Computed values

* monoclinic Y₂Ru₂Ga₃ (C2/m): SevenNet-l3i5 (machine-learned potential) (remark: without LO-TO splitting) highest phonon wavenumber at q = 0 (without LO–TO splitting) 223 1/cm
* rhombohedral Mg₇Se₆Te (R3m): r²SCAN ρ_calc 3.368 g/cm^3, average nearest-neighbour interatomic distance 2.583 angstrom, lattice parameter a 4.250 angstrom, cell length c 72.98 angstrom, mean bond length between the Mg site and its 4 nearest neighbours 2.605 angstrom